Crystal  Symmetry  Theory  Calculated band gap [eV]
HfPtSe2Te2  No. 10  TPSS  0.0